Cs5SbS4Br2 (Amm2); r2SCAN+rVV10; nearest neighbours (Sb–S) 2.34 Å; nearest neighbours (Cs–S) 3.40 Å; nearest neighbours (Cs–Br) 3.51 Å
Mo5Fe (Cmmm, No. 65); r2SCAN; nearest neighbours (Mo–Mo) 2.67 Å; nearest neighbours (Mo–Fe) 2.69 Å
SrBr2 (P4/n); r2SCAN+rVV10; mean Bader basin volume (Sr) 19.3 Å³; mean Bader basin volume (Br) 37.4 Å³
AcRhH6 (R-3m, No. 166); r2SCAN; energy above hull 0.0 meV/atom; cohesive energy 3.44 eV/atom; density 6.89 g/cm³; formation energy with spin-orbit coupling -0.569 eV/atom
CaPd2SbH (Cmcm, No. 63); r2SCAN; states at the Fermi level 0.29 per eV per atom
Rb3AgPu2O9 (P-3m1); r2SCAN; energy above hull 38 meV/atom; cohesive energy 4.57 eV/atom; density 6.94 g/cm³; formation energy with spin-orbit coupling -2.170 eV/atom
Sc5MgAl3 (P63/mcm, No. 193); r2SCAN; quadrupole coupling size (Al) 4.22 MHz; highest NQR line (Al) 1.25 MHz
La4CoZn (F-43m, No. 216); r2SCAN; interband ε2 (3 eV) 12; interband ε2 (5 eV) 4.7
Ta4MoS8 (P63/mmc, No. 194); r2SCAN; electrons per atom (filled shells, Ta 5d) 4.0; electrons per atom (filled shells, Mo 4d) 5.0; band centre from the Fermi level (filled shells, Mo 4d) -3.39 eV; electrons per atom (filled shells, S 3p) 4.4; band centre from the Fermi level (filled shells, S 3p) -4.28 eV
CsCdSnCl5 (C2/c, No. 15); r2SCAN+rVV10; electrons per atom (filled shells, Sn 5p) 1.3; electrons per atom (filled shells, Cl 3p) 5.6; band centre from the valence band top (filled shells, Cl 3p) -2.81 eV
LaMg2VN4 (Pmn21); r2SCAN shifted to the HSE06 gap; refractive index at 589 nm (along a) 2.63; refractive index at 589 nm (along b) 2.52; refractive index at 589 nm (along c) 2.54
Mn3Ni9Ga3Al (Pm-3m, No. 221); r2SCAN; states at the Fermi level per eV per atom of its element (Mn 3d) 0.24; states at the Fermi level per eV per atom of its element (Ni 3d) 0.78; states at the Fermi level per eV per atom of its element (Ga 4s) 0.045; states at the Fermi level per eV per atom of its element (Ga 4p) 0.33; states at the Fermi level per eV per atom of its element (Al 3p) 0.34
Y2PtSi (P21/m, No. 11); r2SCAN; interband ε2 (3 eV) 7.6; interband ε2 (5 eV) 8.6
Na2MnTe2 (Ibam); r2SCAN+rVV10; mean Bader charge (Na) 0.85 e; mean Bader charge (Mn) 0.82 e; mean Bader charge (Te) -1.26 e
PaHBr2 (R3m, No. 160); r2SCAN+rVV10; electrons per atom (filled shells, Br 4p) 5.1; band centre from the Fermi level (filled shells, Br 4p) -5.26 eV
C5H6ClCrNO3 (Cc, No. 9); r2SCAN+rVV10; calculated least direct gap 3.27 eV
VW2Si6 (C222, No. 21); r2SCAN; states at the Fermi level 0.24 per eV per atom
Cs3NbOS3 (R3m); r2SCAN+rVV10; mean Bader basin volume (Cs) 37.8 Å³; mean Bader basin volume (Nb) 14.0 Å³; mean Bader basin volume (O) 18.4 Å³; mean Bader basin volume (S) 38.1 Å³
Ca2ZnSnF8 (P2/m, No. 10); r2SCAN shifted to the HSE06 gap; refractive index at long wavelengths 1.64; electronic permittivity 2.69; refractive index at 589 nm 1.67; birefringence at long wavelengths 0.023; birefringence at 589 nm 0.024; Abbe number 36
Sc6Ga2Al (P-62m, No. 189); r2SCAN; mean Bader charge (Sc) 1.19 e; mean Bader charge (Ga) -2.26 e; mean Bader charge (Al) -2.63 e
V5Ru6Ir (Immm); r2SCAN; mean Bader basin volume (V) 9.1 Å³; mean Bader basin volume (Ru) 16.5 Å³; mean Bader basin volume (Ir) 17.4 Å³
WCo2Ni (I4/mmm); r2SCAN; states at Fermi level with spin-orbit coupling 0.70 per eV per atom; cohesive energy with spin-orbit coupling 5.25 eV/atom
Rb2CdFeCl6 (C2/m, No. 12); r2SCAN+U+rVV10; formation energy -1.7 eV per atom
C16H24N2NiO14S2 (P-1); r2SCAN+rVV10; net magnetic moment 0.0 μB per atom
Ba2Sr4As3O2 (I4/mmm, No. 139); r2SCAN+rVV10; elastic constant (C11) 79.3 GPa; elastic constant (C12) 38.5 GPa; elastic constant (C13) 30.0 GPa; elastic constant (C33) 68.8 GPa; elastic constant (C44) 18.4 GPa; elastic constant (C66) 40.4 GPa
LiB6C (Amm2, No. 38); HSE06; calculated least direct gap 2.35 eV; calculated band gap with spin-orbit coupling 2.07 eV
Nb2VTe4Se2 (P3m1); r2SCAN+rVV10; resistivity times mean free path along worst axis 161 ×10⁻¹⁶ Ω m²; spin polarisation of current -7 %
C9H9N3O2S2 (P-1, No. 2); r2SCAN+rVV10 shifted to the HSE06 gap; refractive index at 589 nm (at 34° from b) 1.72; refractive index at 589 nm (at 44° from c) 1.83; refractive index at 589 nm (at 39° from a) 2.02
CaSbO2Cl (Cmcm, No. 63); r2SCAN; calculated band gap 3.8 eV
KCdCo2Cl8 (P-1, No. 2); r2SCAN+U+rVV10; field gradient Vzz (Co) -5.58 ×10²¹ V/m²; field gradient's asymmetry (Co) 0.07; quadrupole coupling size (Co) 56.7 MHz; highest NQR line (Co) 12.1 MHz
Ni5Ir2Ga (Fmmm, No. 69); r2SCAN; mean Bader charge (Ni) 0.09 e; mean Bader charge (Ir) -0.49 e; mean Bader charge (Ga) 0.51 e
MnNbF6 (P-1, No. 2); r2SCAN+U; electrons per atom (filled shells, Mn 3d) 5.1; band centre from the valence band top (filled shells, Mn 3d) -3.92 eV; electrons per atom (filled shells, Nb 4d) 2.5; band centre from the valence band top (filled shells, Nb 4d) -5.63 eV; electrons per atom (filled shells, F 2p) 5.6; band centre from the valence band top (filled shells, F 2p) -6.76 eV